Simulation summary

HISS gives vacant O site near the boundary between non-crystalline SiO2 and non-crystalline InGaZnO4 (model 2) (5.4 Å into the amorphous SiO2 from interface 1, total charge 0, reaction: Si-Si + H2S → Si-SH + H-Si) (remark: one path at one site in one model; an end point may not be fully relaxed; not checked against measurements) a forward activation energy of 2.42 eV, an ETS − EFS of 1.94 eV and an energy change of the reaction (products minus reactants) of 0.48 eV.
DFT-r2SCAN predicts that near-interface V_O, SiO2 on the polar faces of GaN (0.7 Å into the amorphous SiO2 from interface 1, the Ga face, (0001), of GaN against SiO2, total charge +2, reaction: H in the O vacancy + H on a nearby anion → the vacancy + H2) (remark: one path at one site in one model; the reactants have a lower arrangement; not checked against measurements) has a forward activation energy of 1.59 eV and an energy change of the reaction (products minus reactants) of 0.60 eV.
DFT-HSE06 gives a Ga dangling bond (backed by three N) near the interface of Al2O3 on Al0.25Ga0.75N(0001) (0.9 Å into the Al0.25Ga0.75N from interface 1, the Ga face, (0001), of Al0.25Ga0.75N against Al2O3, total charge 0, reaction: Ga-H + HF → Ga-F + H2) (remark: one path at one site in one model; an end point may not be fully relaxed; not checked against measurements) a forward activation energy of 0.33 eV.
DFT-HSE06 predicts that near-interfacial V_O in an amorphous HfO2/Al2O3 bilayer, both layers amorphous (0.9 Å into the amorphous Al2O3 from interface 1, total charge +1, reaction: H in the O vacancy → the vacancy + H on a nearby anion) (remark: one path at one site in one model; not checked against measurements) has a forward activation energy of 3.03 eV.
HISS gives an O vacancy in the near-interface region of crystalline monoclinic HfO2(001) on amorphous SiO2 (6.0 Å into the amorphous SiO2 from interface 1, total charge +1, reaction: Si-H-Si → Si-Si + H on a nearby anion) (remark: one path at one site in one model; not checked against measurements) a forward activation energy of 2.25 eV, an ETS − EFS of 1.55 eV and an energy change of the reaction (products minus reactants) of 0.71 eV.
DFT-HSE06 predicts that an O vacancy near the interface of monoclinic ZrO2(001) on amorphous SiO2 (0.2 Å into the monoclinic ZrO2 from interface 1, total charge +1, reaction: H in the O vacancy → the vacancy + H on a nearby anion) (remark: one path at one site in one model; a route with other bond changes is lower; not checked against measurements) has a forward activation energy of 2.44 eV and an ETS − EFS of 0.64 eV.
HISS predicts that a regular O atom near the interface of amorphous Al2O3 on β-Ga2O3(-201) (2.6 Å into the amorphous Al2O3 from interface 2, total charge +1, reaction: O-H → H on another O, sought towards the channel's middle) (remark: one path at one site in one model; not checked against measurements) has a forward activation energy of 0.20 eV.
r2SCAN+rVV10 gives a Si•(Si₂O) dangling bond near the SiO2/Si0.75Ge0.25(001) interface with the Si0.75Ge0.25 held to the Si in-plane lattice (0.7 Å into the Si0.75Ge0.25 from interface 2, total charge 0, reaction: Si-H + HF → Si-F + H2) (remark: one path at one site in one model; an end point may not be fully relaxed; not checked against measurements) a forward activation energy of 1.23 eV.
RPBE predicts that a regular Ga-O bond near the interface of amorphous Al2O3 on amorphous In3GaZn2O8 (0.4 Å into the amorphous Al2O3 from interface 1, total charge 0, reaction: Ga-O + H2 → Ga-H + H-O) (remark: one path at one site in one model; not checked against measurements) has a forward activation energy of 1.50 eV, an ETS − EFS of 0.07 eV and an energy change of the reaction (products minus reactants) of 1.43 eV.
DFT-HSE06 gives a Si dangling bond (backed by two Si and one Ge, a model of the Pb1 centre) near the interface of SiO2/Si0.5Ge0.5(001) strained to Si (1.0 Å into the Si0.5Ge0.5 from interface 1, total charge +1, reaction: Si-H + H in a bond of the channel → bare Si + H2) (remark: one path at one site in one model; the reactants have a lower arrangement; this method missed its lab check) a forward activation energy of 0.67 eV and an energy change of the reaction (products minus reactants) of -0.03 eV.
RPBE gives a Si dangling bond (backed by three Si, a centre of the Pb family) near the interface of SiO2 on Si(001) (model 2) (1.2 Å into the Si from interface 2, total charge 0, reaction: Si-H + H′2 → Si-H′ + HH′) (remark: one path at one site in one model; the reactants have a lower arrangement; the same calculation in HSE06 missed its lab check) a forward activation energy of 2.23 eV and an energy change of the reaction (products minus reactants) of -0.14 eV.
HISS gives a near-interface N dangling bond back-bonded to two Si for Si3N4 on polar GaN faces (5.5 Å into the amorphous Si3N4 from interface 1, the Ga face, (0001), of GaN against Si3N4, total charge 0, reaction: N• + H2 → N-H + H) (remark: one path at one site in one model; an end point may not be fully relaxed; more than one step, with one saddle converged; not checked against measurements) a forward activation energy of 0.11 eV.
HISS gives an O vacancy near the interface of amorphous HfO2 on amorphous InGaZn4O7 (0.9 Å into the amorphous InGaZn4O7 from interface 2, total charge 0, reaction: the O vacancy + H2 → 2 H on its cations) (remark: one path at one site in one model; an end point may not be fully relaxed; more than one step, with one saddle converged; not checked against measurements) a forward activation energy of 0.51 eV and an ETS − EFS of 1.05 eV.
DFT-HSE06 gives regular O atom near the a-Al2O3/a-InGaZnO4 interface (1.5 Å into the amorphous InGaZnO4 from interface 1, total charge +1, reaction: O-H → H on another O, sought towards the channel's middle) (remark: one path at one site in one model; not checked against measurements) a forward activation energy of 0.64 eV, an ETS − EFS of 0.21 eV and an energy change of the reaction (products minus reactants) of 0.43 eV.
r2SCAN+rVV10 predicts that a Si dangling bond (back-bonded to two Ge and one Si) near the HfO2/SiO2/Si0.75Ge0.25(001) interface with Si0.75Ge0.25 strained to Si (0.6 Å into the Si0.75Ge0.25 from interface 4, the lower (001) face of Si0.75Ge0.25 against SiO2, total charge 0, reaction: Si-H + HF → Si-F + H2) (remark: one path at one site in one model; not checked against measurements) has a forward activation energy of 1.64 eV.
DFT-HSE06 predicts that HfO2/Si(001) interface with a nearby oxygen vacancy (0.3 Å into the amorphous HfO2 from interface 1, the upper (001) face of Si against HfO2, total charge +1, reaction: H in the O vacancy → the vacancy + H on a nearby anion) (remark: one path at one site in one model; not checked against measurements) has a forward activation energy of 2.06 eV, an ETS − EFS of 2.20 eV and an energy change of the reaction (products minus reactants) of -0.14 eV.
DFT-HSE06 gives near-interfacial V_O in an amorphous Al2O3/InGaZn4O7 bilayer, both layers amorphous (0.2 Å into the amorphous Al2O3 from interface 1, total charge 0, reaction: the O vacancy + H2 → 2 H on its cations) (remark: one path at one site in one model; not checked against measurements) a forward activation energy of 0.62 eV, an ETS − EFS of 1.47 eV and an energy change of the reaction (products minus reactants) of -0.84 eV.
DFT-r2SCAN gives an N dangling bond (backed by two Si) near the interface of Si2N2O on Si(001) (0.9 Å into the amorphous Si2N2O from interface 1, total charge +1, reaction: N-H + H in a bond of the channel → bare N + H2) (remark: one path at one site in one model; a route with other bond changes is lower; an end point may not be fully relaxed; more than one step, with one saddle converged; not checked against measurements) a forward activation energy of 1.77 eV and an ETS − EFS of 1.23 eV.
HISS gives near-interface V_N, Si3N4 on the polar faces of Al0.25Ga0.75N (3.4 Å into the amorphous Si3N4 from interface 1, the metal face, (0001), of Al0.25Ga0.75N against Si3N4, total charge +2, reaction: H in the N vacancy → the vacancy + H on a nearby anion) (remark: one path at one site in one model; not checked against measurements) a forward activation energy of 1.76 eV, an ETS − EFS of 2.10 eV and an energy change of the reaction (products minus reactants) of -0.34 eV.
HISS gives a near-interface oxygen vacancy in the a-Al2O3/ZnO(11-20) stack (1.7 Å into the amorphous Al2O3 from interface 1, total charge +1, reaction: H in the O vacancy → the vacancy + H on a nearby anion) (remark: one path at one site in one model; not checked against measurements) a forward activation energy of 2.41 eV, an ETS − EFS of 0.31 eV and an energy change of the reaction (products minus reactants) of 2.09 eV.
DFT-HSE06 predicts that near-interfacial V_O in an amorphous HfO2/In3GaZn2O8 bilayer, both layers amorphous (6.0 Å into the amorphous HfO2 from interface 2, total charge +1, reaction: H in the O vacancy → the vacancy + H on a nearby anion) (remark: one path at one site in one model; may include a change elsewhere in the stack; not checked against measurements) has a forward activation energy of 2.85 eV.
DFT-HSE06 gives an N dangling bond (backed by three Ga) near the interface of Al2O3 on GaN(0001) (1.1 Å into the GaN from interface 2, the N face, (000-1), of GaN against Al2O3, total charge 0, reaction: N-H + H′2 → N-H′ + HH′) (remark: one path at one site in one model; not checked against measurements) a forward activation energy of 1.86 eV, an ETS − EFS of 1.86 eV and an energy change of the reaction (products minus reactants) of 0.00 eV.
DFT-HSE06 predicts that a Si dangling bond (backed by three Si, a centre of the Pb family) near the interface of Si4O5N2 on Si(001) (0.9 Å into the Si from interface 1, total charge +1, reaction: Si-H + H on an anion → bare Si + H2) (remark: one path at one site in one model; the H2 is bound to the site; this method missed its lab check) has a forward activation energy of 1.09 eV, an ETS − EFS of 0.25 eV and an energy change of the reaction (products minus reactants) of 0.84 eV.
DFT-r2SCAN predicts that a Ge3≡Ge• dangling bond near the GeO2/Ge(001) interface (0.9 Å into the Ge from interface 1, total charge -1, reaction: Ge-H + H in a bond of the channel → bare Ge + H2) (remark: one path at one site in one model; the bonds that change differ from those named; not checked against measurements) has a forward activation energy of 0.49 eV, an ETS − EFS of 1.61 eV and an energy change of the reaction (products minus reactants) of -1.12 eV.
HISS predicts that an O vacancy near the interface of amorphous HfO2 on amorphous InGa3Zn2O8 (1.4 Å into the amorphous InGa3Zn2O8 from interface 1, total charge +1, reaction: H in the O vacancy → the vacancy + H on a nearby anion) (remark: one path at one site in one model; not checked against measurements) has a forward activation energy of 1.01 eV, an ETS − EFS of 1.47 eV and an energy change of the reaction (products minus reactants) of -0.46 eV.
DFT-r2SCAN predicts that the oxygen vacancy (V_O) close to the interface of arsenic-terminated In0.5Ga0.5As(001) with Al2O3 (1.0 Å into the amorphous Al2O3 from interface 1, the upper As-terminated (001) face of In0.5Ga0.5As against Al2O3, total charge 0, reaction: the O vacancy + H2 → 2 H on its cations) (remark: one path at one site in one model; not checked against measurements) has a forward activation energy of 0.52 eV.
DFT-HSE06 gives regular Al–O bond near the interface between amorphous Al2O3 and amorphous ZrO2 on top of it (1.0 Å into the amorphous Al2O3 from interface 1, total charge 0, reaction: Al-O + H2 → Al-H + H-O) (remark: one path at one site in one model; not checked against measurements) a forward activation energy of 0.27 eV, an ETS − EFS of 0.37 eV and an energy change of the reaction (products minus reactants) of -0.10 eV.
LC-ωPBE gives a Si dangling bond with mixed back-bonding (two C, one N) near nitrided-SiO2-covered 4H-SiC(11-20) (0.6 Å into the 4H-SiC from interface 2, total charge 0, reaction: Si• + HF → Si-F + H) (remark: one path at one site in one model; not checked against measurements) a forward activation energy of 0.76 eV, an ETS − EFS of 1.77 eV and an energy change of the reaction (products minus reactants) of -1.01 eV.
RPBE predicts that a Si3≡Si• dangling bond near the Al2O3/Si(001) interface (0.9 Å into the Si from interface 1, the upper (001) face of Si against Al2O3, total charge 0, reaction: Si-H → bare Si + H in a nearby bond) (remark: one path at one site in one model; the same calculation in HSE06 missed its lab check) has a forward activation energy of 1.73 eV.
DFT-HSE06 predicts that a Ga DB backed by three As atoms near the GaAs(110)/HfO2 interface (1.0 Å into the GaAs from interface 1, the upper (110) face of GaAs against HfO2, total charge 0, reaction: Ga• + H2 → Ga-H + H) (remark: one path at one site in one model; the H2 is bound to the site; the released atom ends up bonded, not free; an end point may not be fully relaxed; not checked against measurements) has a forward activation energy of 0.73 eV.
DFT-HSE06 gives an O vacancy near the interface of amorphous HfO2 on amorphous InGaZnO4 (1.0 Å into the amorphous InGaZnO4 from interface 1, total charge +1, reaction: H in the O vacancy → the vacancy + H on a nearby anion) (remark: one path at one site in one model; may include a change elsewhere in the stack; not checked against measurements) a forward activation energy of 0.63 eV.
HISS gives a Ga dangling bond with two As and one O back-bond near the Al2O3/Ga-terminated GaAs(001) interface (0.8 Å into the GaAs from interface 1, the upper cation-terminated (001) face of GaAs against Al2O3, total charge 0, reaction: Ga-H + H′2 → Ga-H′ + HH′) (remark: one path at one site in one model; the start was held apart, and is no minimum; a doubtful saddle; no saddle lies above both ends; not checked against measurements) a forward activation energy of 0.00 eV.